Computed values

* monoclinic hafnia, arsenic-for-oxygen substitution, O site with Hf coordination number 4 and average bond distance 2.20 Å, supercell moment 1 μB for charge +4, 0 μB for charge +3: r2SCAN meta-GGA (remark: it has rearranged away from the named sites; one charge is never the lowest (negative U); such barriers missed their lab check, and real ones can be far lower) classical electron capture barrier at charge +4 from the configuration coordinate diagram 2.46 eV
* Mo(C6H6)(CO) adsorbed on Mo(110) precovered with 8.0 O per nm², 1.12 nm² cell: rev-vdW-DF2 (remark: this method missed its lab check on clean surfaces; the layer rearranges into a higher form than its reference, and a lower one may exist) reaction energy to form it from solid molybdenum and gaseous CH4, H2O and H2 6.50 eV